Computed values

CdZnO2 (Pna21), (010) surface, 3.4 Å film by PBEsol (remark: doubtful: this method may have relaxed the cell to another structure than the given one) → surface energy per unit area 0.81 J m⁻²